Calculated properties

Crystal  Symmetry  System  Method  Remark  Result
loss of the cyclo-CCHCHCHCH ligand from Co(cyclo-CCHCHCHCH)(CO)2* to the Co(0001) surface, leaving Co(CO)2*  -  -  harmonic transition-state theory on rev-vdW-DF2  this method missed its lab check on barriers; a ligand is bound by another atom than usual; an adsorbate's ring lies on the surface, and has nearly left its metal  lg(k_fwd/s⁻¹) at 200 °C 4.4; lg(k_fwd/s⁻¹) at 300 °C 5.9; lg(k_fwd/s⁻¹) at 400 °C 6.9
amorphous In-Ga-Zn oxide (In:Ga:Zn = 2:1:2)  -  O atom (bonded to 3 In and 1 Zn; 2.82 Å from the defect) at an O vacancy holding two H (charge +2; as one H on metal and a hydroxyl; the missing O was bonded to 3 In and 1 Zn; nearest metals Zn at 1.9 Å, In at 2.1 Å, In at 2.2 Å, Ga at 3.7 Å and In at 3.8 Å)  DFT-r2SCAN  not checked against measurements; a learned potential made the glass; without the cell's charged background, about 0.2 eV higher per unit of positive charge; with the core hole its sign may differ  O 1s binding energy shift in the initial-state approximation, relative to the O mean in the pristine film 0.15 eV; initial-state chemical shift of the O 1s XPS binding energy from the same atom's defect-free value 0.50 eV
ferroelectric Pca2_1 HfO2(111) film sandwiched between Ru(0001) electrodes under short-circuit conditions  -  6 cation planes thick, hcp Ru strained to fit the film, abrupt single-domain model, polarization counted from cubic fluorite, with 1/2 F added for each outermost cation at its top interface, polarized away from the top interface  r2SCAN+rVV10  not checked against measurements  change in the top electron barrier on going from the stoichiometric to the off-stoichiometric interface 0.47 eV
initially clean GaAs(110) with 6.7 adsorbed HBr molecules per nm²  -  in-plane supercell area: 1.35 nm2  r2SCAN+rVV10  a rebuilt layer, which a real surface needn't reach  ⟨q_Bader⟩, added H, CN_As = 1 -0.17 e; average H–As distance for added H with 1 bonded As neighbours 1.500 Å
TiAl  P4/mmm  free-standing 1.16 nm thick (111) film, indices of the four-atom cell, 5 atomic layers  RPBE on rescaled r2SCAN geometries  -  largest local magnetic moment on any atom 0.95 Bohr magnetons; minimum atomic magnetic moment m_min (negative when opposite to the largest moment) -0.15 Bohr magnetons; sum of local magnetic moments per 10-atom cell 2.05 Bohr magnetons
Ge(110):H with one H per top Ge  -  etch step (*Ge)(*GeH)GeCl2 + Cl2(g) → (*GeH)GeCl3 + *GeCl (Cl2 breaking the Ge-Ge back bond; once the site has reacted with 1 HCl), in-plane supercell area: 1.36 nm2  HSE06-D3(BJ)//r2SCAN+rVV10  not checked against measurements  E(product) − E(separated reactants) -3.38 eV
TS of the ligand exchange MoOF4(g) + BCl3(g) → MoOClF3(g) + BCl2F(g)  -  step 1 of the 2-step singlet mechanism  ωB97X-D3(BJ)  -  B–F separation for the bond created by the reaction 1.81 Å; B–F Mayer BO (bond made in the reaction) 0.39
antipolar orthorhombic (Pbca) HfO2 with Sr on 6.25% of the cation sites and Nb on 12.5% of the cation sites  -  stress-free, one quasi-random Hf26Nb4Sr2O64 cell  DFT-r2SCAN  not checked against measurements  total energy difference with respect to the polar Pca2_1 polymorph -11.5 meV per formula unit
cubic SrTiO3 (Pm-3m) with Nb on 12.5% of the Ti sites (2.1×10²¹ cm⁻³)  -  periodic array of neutral dopants, at the undoped r2SCAN lattice, no spin-orbit coupling  LAK on r2SCAN geometries  the same calculation in HSE06 missed its lab check; forms that distort the whole host were lower  optical effective mass of the undoped host in the rigid-band approximation at the same electron concentration 0.818 mₑ; unscreened intraband plasma energy ħω_p of the dopant-free host with the Fermi level rigidly shifted to the same electron density 1.88 eV
CHCHCHCHC* dissociating to CCHCHCHC* + H* on Al/Cu-terminated θ-CuAl2(101)  -  -  RPBE//rev-vdW-DF2  not checked against measurements  ΔE_rxn (species adsorbed separately) 0.52 eV
isolated Cu adatom on Al(111) with 25% Ta in the top layer  -  -  DFT-PBEsol  not checked against measurements; the adatom is metastable, as it's lower once it enters or rearranges the surface; the added element's arrangement is assumed  activation energy for adatom hopping along the easiest direction 0.290 eV
Al–N bond cleavage in Al(NH2)2(NH3)-NHAl(NH2)2(NH3) (a cluster model of AlN) by HF2⁻ in aqueous solution  -  extra explicit waters: 3, etchant: 1 M, path: new group binds to the metal first  ωB97M-V/C-PCM//B3LYP-D4  this method missed its lab check; the metal has fewer neighbors than in many solids, so may react far more easily than its film; the metal may hold too few waters; ωB97M-V's barriers on metals are below measured ones; forms with a further bridge, which can be much lower, were left out  largest free energy barrier at 25 °C measured from the reactants or any preceding minimum 44.9 kJ mol⁻¹; log10 of the Eyring rate constant per bond (s⁻¹) at 25 °C and 1 M etchant 4.9